DFT results

We ran optB88-vdW on hexagonal GaAl5(11-20) (P-6m2) (8.5 Å film) (remark: doubtful: it includes the strain energy of another functional's geometry) and found that its surface energy σ is 0.86 J m-2. We ran SG4 on the (100) surface of InGa2As3 (C2) (6.1 Å film) and found that its electron affinity is 4.43 eV. We ran SevenNet-0 (machine-learned potential) on nitrogen replacing arsenic (site 3 of 8) in rhombohedral In5Al3As8 (R3m) (1 in 24) and found that its substitutional energy is 1.33 eV. When orthorhombic Cu3Au5 (Amm2) is calculated with EAM (force field), the shear sound speed (polycrystalline) is 1.548 km s⁻¹ and the θ_D from the mean sound velocity is 213.9 K. We ran GGA-PBEsol on monoclinic Ca3Ga4Si2 (C2/m) and found that its incompressibility is 58 GPa. We ran r²SCAN on nitrogen replacing oxygen in cubic ReO3 (Pm-3m) (4.17% N) (remark: doubtful) and found that its density of electronic states g(E) within roughly 0.4 eV on either side of the Fermi level is 0.227 states/eV per atom. We ran HISS+SOC on an isolated sheet of In4Se3S (remark: doubtful) and found that its electron affinity is 4.16 eV. We ran r2SCAN+D4 on neutral antisite lanthanum on the silver sublattice (16-fold site) in cubic LaAg5 (F-43m) (24-atom cell) and found that its density of electronic states g(E) within roughly 0.4 eV on either side of the Fermi level is 0.552 states/eV per atom. When rhombohedral Ba2CaBiO6(11-20) (R-3) (6.1 Å film) is calculated with HISS, the density of electronic states g(E) within roughly 0.2 eV on either side of the Fermi level is 0.584 states/eV per atom. We ran GGA-PBEsol on neutral antisite nickel on the cobalt sublattice in monoclinic CoPdNi2 (Cm) (36-atom cell, from the pure elements) and found that its formation energy is 0.11 eV. When the (100) surface of YTi2Co2 (I4/mmm) (12.3 Å film) is calculated with HISS, the density of electronic states g(E) within roughly 0.2 eV on either side of the Fermi level is 0.622 states/eV per atom. When the (110) surface of Si4C3Ge (Pmc21) (8.6 Å film) is calculated with PBEsol+D3(BJ), the electron affinity is 4.19 eV. When monoclinic Sc4Pd2AgIn (C2/m) is calculated with GGA-PBEsol, the density of electronic states g(E) within roughly 0.4 eV on either side of the Fermi level is 0.812 states/eV per atom. We ran HISS on aluminum replacing boron in hR24-WB3 (1 in 24) and found that its density of electronic states g(E) within roughly 0.4 eV on either side of the Fermi level is 0.079 states/eV per atom. When hexagonal Ti2TaZn6 (P6/mmm) is calculated with GGA-PBEsol, the E_f is -0.14 eV per atom. We ran HSE on the (110) surface of Fe4CoPt2Ni (P4mm) (5.7 Å film) and found that its calculated energy gap is 0.00 eV.